{"compound": "MgBe₇O₈", "space_group": "P3m1", "method": "r²SCAN", "B0 [GPa]": 205}
{"compound": "Sc₈C₃P₄", "space_group": "R-3m", "method": "r²SCAN", "B0 [GPa]": 110}
{"compound": "Rb₂Tl₂HgMn₅Te₈", "space_group": "P2₁2₁2", "method": "r2SCAN+rVV10", "B0 [GPa]": 23}
{"compound": "Bi₂CdMnO₆", "space_group": "R3", "method": "r2SCAN+U", "B0 [GPa]": 109}